{"formula": "TaC", "sg": "P63mc, No. 186", "case": "N at the C position (site 1 of 2), 1/16 substitution", "xc": "GGA-PBE", "density of states within about 0.4 eV of the Fermi level [states/eV per atom]": 0.383}
{"formula": "Cs4LiFeBr8", "sg": "P4/mmm, No. 123", "case": "neutral Br monovacancy (next to 1 Li), 28-atom simulation cell", "xc": "GGA-PBEsol", "remark": "doubtful: the moment doesn't fit the electron count, so bands are partly filled on this k-mesh", "net spin moment of the cell [μB]": 7.434, "largest spin moment on one atom [μB]": 3.136}
{"formula": "Zr3CN2", "sg": "P-3m1", "case": "(10-10) surface, 8.5 Å film", "xc": "GGA-PBEsol", "mean distance to the nearest neighbour [Å]": 2.139, "distance between the film's outermost nuclei [Å]": 7.111, "shortest distance between two atoms [Å]": 2.026}
{"formula": "SnPbS2", "case": "(110) film, ~12 Å slab cut parallel to {100} of the cubic parent structure, with Mg occupying the outermost Pb sites", "xc": "LDA", "electron affinity [eV]": 3.61}
{"formula": "InSe", "sg": "R3m", "case": "sheet, 2 layers", "xc": "HSE03", "ionization potential [eV]": 5.96}
{"formula": "HfZrO4", "sg": "I41/a", "xc": "GGA-PBEsol", "lattice constant a [Å]": 5.054, "lattice constant c [Å]": 10.30, "density [g/cm³]": 8.421, "mean distance to the nearest neighbour [Å]": 2.064, "shortest distance between two atoms [Å]": 2.060}
{"formula": "B1 PbSe", "case": "(001) slab, thickness t = 6.2 Å", "xc": "GGA-PBEsol", "ionization potential [eV]": 4.38}
{"formula": "Ti2Ga", "sg": "P63/mmc, No. 194", "case": "(11-20) slab, thickness t = 9.0 Å", "xc": "PET-MAD-S 1.6 (machine-learned potential)", "surface energy [J/m2]": 2.04}